- RuAs3 (P-1, #2): r²SCAN elastic constant (C11) 253 GPa, elastic constant (C12) 72.4 GPa, elastic constant (C13) 48.0 GPa, elastic constant (C22) 258 GPa, elastic constant (C23) 67.3 GPa, elastic constant (C33) 275 GPa
- TiTa2Mo (Immm, #71): r²SCAN elastic constant (C44) 78.7 GPa, elastic constant (C55) 87.8 GPa, elastic constant (C66) 51.4 GPa